Calculated properties

RPBE predicts that diffusion of the interstitial B along the Σ11 (113)[1-10] symmetric tilt grain boundary in fluorite NiSi2 (remark: not checked against measurements; some host atoms leave their sites in the lowest form) has an E_seg relative to the same defect in bulk NiSi₂ (negative = bound) of -2.65 eV.
DD-PBE0 on HSE06 geometries predicts that a defect pair of a silicon substitutional on hafnium and a tantalum substitutional on hafnium in orthorhombic hafnium oxide (HfO₂) (Pca2₁, orthorhombic) (charge -2, spin 1/2, about C1 symmetry, nucleus: Hf with 7 O at 2.05 to 2.30 Å, 3.47 Å from the atom with the most spin) (remark: hardly checked against measurements for such a metal; the electron may be partly the host's own; the isotropic part lacks core polarization) has an isotropic hyperfine coupling constant of ¹⁷⁷Hf of 11.8 MHz and a dipolar ¹⁷⁷Hf hyperfine coupling constant T (A∥ = a_iso + 2T) of -0.27 MHz.
RPBE//r²SCAN+rVV10 predicts that the removal of one surface atom as SiCl3(g) on Si0.5Ge0.5(100)-(2×1), with one H on each dimer atom, after adsorbing 2.4 HCl per nm² (1.23 nm² cell) (remark: not checked against measurements; a rebuilt layer, which a real surface needn't reach; an upper bound; one random arrangement of the alloy) has a minimum removal energy over the sites sampled, any ligands coming from the surface of 2.18 eV.
HISS gives a regular Si atom (as a self-trapping site) near the interface of SiO2 on Si3N4 (5.4 Å into the amorphous Si3N4 from interface 1, at a site bonded to 4 N, Fermi level at the VBM of amorphous Si3N4) (remark: one site in one model; not checked against measurements) a formation energy from the neutral site as built, charge 0 of 0.00 eV.